1. three-coordinate oxygen vacancy neighboring strontium in HfO2 at a relative chemical potential Δμ(O) of −1.9 eV: VASP (PBEsol, Makov-Payne) (remark: Fermi level 2 eV below the conduction edge) formation energy 2.56 eV